{"compound": "BeSiPON3", "space_group": "P21/m", "method": "r²SCAN", "total magnetic moment per atom [Bohr magnetons per atom]": 0.00}
{"compound": "Y2CF2", "space_group": "P-3m1", "system": "temperature: 300, grain: 20", "method": "Boltzmann equation in r2SCAN", "directionally averaged lattice thermal conductivity κL at 300 K from the r2SCAN phonon BTE [W/m-K]": 7.62, "smallest principal value of the lattice thermal conductivity tensor at 300 K from the Boltzmann transport equation with r²SCAN [W/m-K]": 5.44, "max-to-min anisotropy ratio of the phonon thermal conductivity at 300 K from r²SCAN BTE calculations": 1.60, "average phonon linewidth-to-frequency ratio at 300 K from the Boltzmann transport equation with r2SCAN [%]": 2.20, "coherence fraction κC/(κP + κC) at 300 K from r2SCAN BTE calculations [%]": 3.00, "r²SCAN κl,avg at T = 300 K and grain size d = 20 nm [W/m-K]": 3.8}
{"compound": "MoO3", "space_group": "P63/m", "method": "r2SCAN+U", "formation energy [eV/atom]": -1.85, "measured": "MoO3 (molybdite, Pnma): formation enthalpy = -745.2 kJ/mol (298 K)"}
{"compound": "BP", "space_group": "P63/mmc", "system": "(0001) surface", "method": "r2SCAN+rVV10", "γ_surf [J m⁻²]": 0.13}
{"compound": "(SF3)(BF4)", "space_group": "Pnma", "system": "(010) surface", "method": "r2SCAN+rVV10", "remark": "perhaps lowered by a distortion", "γ_surf [J m⁻²]": 0.07}
{"compound": "LaMgZnNbN4", "space_group": "I-4", "method": "r²SCAN", "formation energy [eV/atom]": -1.08}
{"compound": "BHS", "space_group": "R3m", "method": "HSE", "calculated band-gap energy [eV]": 4.77}
{"compound": "cubic perovskite RbPaO3", "method": "HSE", "V/N [Å^3/atom]": 16.7}